Simulation summary

(11-1) Cu2SiTe3 surface in #9, outermost layer 2 Te, subsurface CuSi, from the bulk band edges by r2SCAN+rVV10 => EA 4.2 eV
(100) TaVO5 surface in #85, outermost layer O, subsurface O and TaVO, from the bulk band edges by hybrid DFT (HSE06) => EA 5.5 eV
K2GeF6 in P-3m1, (01-11) surface, ending in 2 F over F, from the bulk band edges by hybrid DFT (HSE06) => EA 1.9 eV
(010) La2ScCrS6 surface in #14, outermost layer S, subsurface S and La, from the bulk band edges by hybrid DFT (HSE06) => EA 4.5 eV
(100) BaTe2F10 surface in #15, outermost layer F, subsurface F and Te, from the bulk band edges by hybrid DFT (HSE06) => EA 1.8 eV
(-113) Ba2ZnB6O12 surface in #2, outermost layer O, subsurface O and O, from the bulk band edges by DFT (r2SCAN) => EA 1.9 eV
AgAlTeSe in Cc, (11-1) surface, ending in Ag over Se, from the bulk band edges by r2SCAN+rVV10 => EA 3.8 eV
La3BiSe6 in Cmc21, (010) surface, ending in 3 Se over Bi, from the bulk band edges by r2SCAN+rVV10 => EA 4.6 eV
(33-1) Mg3TeSe2 surface in #9, outermost layer Mg2TeSe2, subsurface Mg, from the bulk band edges by r2SCAN+rVV10 => EA 3.3 eV
(101) TiSn2O6 surface in #136, outermost layer O, subsurface Ti, from the bulk band edges by DFT (r2SCAN) => EA 5.6 eV
(-113) C26H22Bi2Br6S4 surface in #2, outermost layer Br (out of H4Br), subsurface H, H2S, 4 H (out of H4Br) and 2 C, from the bulk band edges by r2SCAN+rVV10 => EA 3.7 eV
(001) ordered CaSe0.8S0.2 surface in #71, outermost layer a half layer of CaSe, subsurface CaSe and CaS, from the bulk band edges by r2SCAN+rVV10 => EA 2.5 eV
(100) ordered Mg0.5Zn0.5Se surface in #31, outermost layer MgZnSe2, subsurface MgZnSe2, from the bulk band edges by r2SCAN+rVV10 => EA 3.7 eV
SnW3(PO4)6 in P1, (1-11) surface, ending in 2 O over O, from the bulk band edges by r2SCAN+U => EA 5.8 eV
(010) SrCaZnSbAs surface in #36, outermost layer Sr, subsurface As, from the bulk band edges by hybrid DFT (HSE06) => EA 1.5 eV
SrMn(SO4)2 in R-3, (10-11) surface, ending in O over half a plane of Mn and O, from the bulk band edges by hybrid DFT (HSE06) => EA 1.7 eV
(010) Ba3Te4O11 surface in #2, outermost layer Ba, subsurface O, from the bulk band edges by hybrid DFT (HSE06) => EA 0.9 eV
Sr2Ca(BO3)2 in C2/m, (20-1) surface, ending in O over B, from the bulk band edges by DFT (r2SCAN) => EA 1.2 eV
carbon (C) in #227, (110) face, outermost layer a half layer of C, subsurface C, from the bulk band edges by hybrid DFT (HSE06) => EA 0.9 eV; vs measured: electron affinity 1.4 eV (diamond, single crystal, (110) face, oxygen-terminated surface, UPS)
(10-2) Tutton salt Cs2Cr(SO4)2·6H2O surface, outermost layer 2 H, subsurface O, from the bulk band edges by r2SCAN+U => EA 1.0 eV
(001) Cu(O2)F3 surface in #10, outermost layer F, subsurface CuF, from the bulk band edges by r2SCAN+rVV10 => EA 8.3 eV
MgP4 in P21/c, (001) surface, ending in half a plane of P over Mg, from the bulk band edges by DFT (r2SCAN) => EA 4.0 eV
(010) Sc2TeSe2 surface in #71, outermost layer Sc2TeSe2, subsurface Sc2TeSe2, from the bulk band edges by r2SCAN+rVV10 => EA 4.5 eV
(010) monoclinic Cu2SiS3 surface in #9, outermost layer S, subsurface CuSiS, from the bulk band edges by DFT (r2SCAN) => EA 3.7 eV